First-principles data

According to GW (G0W0 from r2SCAN), Sc$_2$TeS$_2$ (space group Immm, No. 71) has a calculated direct band gap of 2.43 eV, a Z(VBM) of 0.76, a Z$_{CBM}$ of 0.74, a calculated band gap with SOC of 1.91 eV and a calculated minimum direct band gap with spin-orbit coupling of 2.35 eV. At the DFT-HSE06 level, C$_{12}$H$_8$F$_6$O$_3$ (space group P$\bar{1}$, No. 2) shows a calculated electronic band gap of 4.20 eV. At the DFT-r2SCAN level, Ba$_2$MgAg$_7$ (space group P$\bar{4}$m2, No. 115) shows a mean net atomic charge of Ba from Bader analysis of 1.29 e, a mean net atomic charge of Mg from Bader analysis of 1.31 e and a mean net atomic charge of Ag from Bader analysis of -0.55 e. According to DFT-r2SCAN, ordered W$_{0.75}$Mo$_{0.25}$ (space group Cm, No. 8) has an elastic constant C$_{44}$ of 142 GPa, an elastic constant C$_{55}$ of 139 GPa, an elastic constant C$_{66}$ of 174 GPa, an elastic constant C$_{15}$ of 0.1 GPa, an elastic constant C$_{25}$ of -0.2 GPa and an elastic constant C$_{35}$ of -0.1 GPa.